Simulation summary

Tl2InCl3 in Cmcm / r2SCAN+rVV10 / energy above hull: 48 meV/atom / cohesive energy: 2.99 eV/atom / density: 5.74 g/cm³ / formation energy with spin-orbit coupling: -1.051 eV/atom
NaMgCrF<sub>6</sub> in P-31c / r2SCAN+U shifted to the HSE06 gap / refractive index at long wavelengths: 1.43 / electronic permittivity: 2.04 / refractive index at 589 nm: 1.44 / birefringence at long wavelengths: 0.027 / birefringence at 589 nm: 0.028 / Abbe number: 77